DFT results

G₀W₀@r²SCAN, with spin-orbit coupling where it matters, at 300 K gives the calcium yttrium hafnium selenide CaY₂HfSe₆ in C2/m, no. 12 (start: r²SCAN, carriers: electrons) a conduction-band density of states mass from G₀W₀ of 1.01 m0.